r2SCAN predicts that Hf6C3N5 [P-3m1, No. 164] has an energy of formation of -1.36 eV/atom.

r2SCAN gives Al20Ga3Nb5Ti2 [Cmmm, No. 65] an energy of formation of -0.41 eV/atom.

r²SCAN+rVV10 gives ordered In0.3Al0.7Sb [Cm, No. 8] an energy of formation of -0.22 eV/atom.

r2SCAN predicts that BaClF [Pnma, No. 62] has an energy of formation of -3.61 eV/atom.

r2SCAN predicts that Pd2NaB2 [Fddd, No. 70] has an energy of formation of -0.02 eV/atom.

r²SCAN+D4 gives BiLaSe3 [P21/m, No. 11] an energy of formation of -1.29 eV/atom.

HSE06 predicts that ZnAlAsS [R3m] has an energy of formation of -0.79 eV/atom.

r2SCAN gives Pt4BaP6 [R-3, No. 148] an energy of formation of -0.87 eV/atom.